First-principles data

When a two-dimensional crystal of GeBiSbTe₄ (R3m) (1 layer) is calculated with r2SCAN+rVV10 (remark: doubtful), the CBM depth below vacuum is 4.8 eV. We ran LDA on the (001) surface of CdCl2 (Pnnm) (9.7 Å film) and found that its CBM depth below vacuum is 5.4 eV. We ran HSE06@PBE on a (0 1 0) slab of SnSi₃ (Fmm2) (9.7 Å film, hydrogen-capped) and found that its CBM depth below vacuum is 3.6 eV. We ran PBE on a film, in (110) orientation, of CsI (about 11 Å thick, with Tl for the outermost Cs) and found that its CBM depth below vacuum is 3.0 eV.